Calculated properties

CoSbO2(PO4) (space group P1) by r2SCAN+U+rVV10 → volume 11.3 Å³/atom
WRe4OsC3 (space group P-6m2) by r²SCAN → volume 11.6 Å³/atom
FeGa2Ge (space group P4_2nm) by r²SCAN → volume 15.5 Å³/atom
RaAc2O4 (space group Pnma) by HSE06 → volume 19.9 Å³/atom
InAl4N5 (space group Cc) by HSE06 → volume 11.2 Å³/atom
Tm3B49C7 (space group P1) by r²SCAN → volume 7.6 Å³/atom
LiYCu2O4 (space group I4/mmm) by r2SCAN+U → volume 10.8 Å³/atom
SrScZrN3 (space group P2/c) by r²SCAN → volume 13.4 Å³/atom
Cu5MoO4 (space group P-1) by r²SCAN → volume 11.3 Å³/atom
TiRuO4 (space group I4_1md) by r²SCAN → volume 10.5 Å³/atom
Bi3GaSe6 (space group Pnma) by r²SCAN → volume 29.1 Å³/atom
Y2ZrGeSe6 (space group Fdd2) by HSE06+D3 → volume 25.5 Å³/atom